Simulation summary

| formula | symmetry | system | theory | result |
|---|---|---|---|---|
| K2NaScF6 | - | (100) film, about 12 Å thick | DFT-PBEsol | electron affinity (EA) 1.72 eV |
| Sn3PO4F3 | #1 | N_O (1-fold site), substituted fraction x = 1/12 | DFT-PBEsol | total magnetic moment per cell 1 μ_B; max. atomic spin moment ms 0.150 μ_B |